AgBaP (space group P6₃/mmc) by r2SCAN+rVV10 → phononic thermal conductivity κ_ph parallel to the crystallographic a axis at 300 K from the BTE at the r2SCAN level 4.26 W/mK, r2SCAN lattice thermal conductivity κ_L in the b direction at 300 K from the phonon Boltzmann equation 4.26 W/mK, phonon thermal conductivity along the c axis at 300 K from r2SCAN Boltzmann transport calculations 4.36 W/mK, κ-weighted median phonon MFP (r2SCAN, BTE, 300 K) 22.4 nm, isotopically pure average lattice thermal conductivity at 300 K (r2SCAN, BTE) 4.34 W/mK, fractional four-phonon contribution to the inverse lifetime of heat-carrying phonons at 300 K from Boltzmann transport theory at the r2SCAN level 13.0 %
AgCuB2Se4 (space group P2221) by DFT (r2SCAN) → phononic thermal conductivity κ_ph parallel to the crystallographic a axis at 300 K from the BTE at the r2SCAN level 1.01 W/mK, r2SCAN lattice thermal conductivity κ_L in the b direction at 300 K from the phonon Boltzmann equation 1.46 W/mK, phonon thermal conductivity along the c axis at 300 K from r2SCAN Boltzmann transport calculations 1.17 W/mK, κ-weighted median phonon MFP (r2SCAN, BTE, 300 K) 28.2 nm, isotopically pure average lattice thermal conductivity at 300 K (r2SCAN, BTE) 1.25 W/mK, fractional four-phonon contribution to the inverse lifetime of heat-carrying phonons at 300 K from Boltzmann transport theory at the r2SCAN level 17.2 %
gallium(III) nitride (space group P4₂/mnm) by DFT (r2SCAN) → phononic thermal conductivity κ_ph parallel to the crystallographic a axis at 300 K from the BTE at the r2SCAN level 135.89 W/mK, r2SCAN lattice thermal conductivity κ_L in the b direction at 300 K from the phonon Boltzmann equation 135.89 W/mK, phonon thermal conductivity along the c axis at 300 K from r2SCAN Boltzmann transport calculations 182.74 W/mK, κ-weighted median phonon MFP (r2SCAN, BTE, 300 K) 666.2 nm, isotopically pure average lattice thermal conductivity at 300 K (r2SCAN, BTE) 163.17 W/mK, fractional four-phonon contribution to the inverse lifetime of heat-carrying phonons at 300 K from Boltzmann transport theory at the r2SCAN level 5.0 % [measured: GaN (P63mc): thermal conductivity = 2 W/(cm K) (single crystal, 1e+18 carriers per cm³, in the basal plane, 298 K, n-type, laser flash), thermal conductivity = 2 W/(cm K) (single crystal, 1e+18 carriers per cm³, along c, 298 K, n-type, laser flash)]
MgGa2SiAs4 (space group I-42m) by DFT (r2SCAN) → phononic thermal conductivity κ_ph parallel to the crystallographic a axis at 300 K from the BTE at the r2SCAN level 21.45 W/mK, r2SCAN lattice thermal conductivity κ_L in the b direction at 300 K from the phonon Boltzmann equation 21.45 W/mK, phonon thermal conductivity along the c axis at 300 K from r2SCAN Boltzmann transport calculations 20.71 W/mK, κ-weighted median phonon MFP (r2SCAN, BTE, 300 K) 230.5 nm, isotopically pure average lattice thermal conductivity at 300 K (r2SCAN, BTE) 21.46 W/mK, fractional four-phonon contribution to the inverse lifetime of heat-carrying phonons at 300 K from Boltzmann transport theory at the r2SCAN level 9.0 %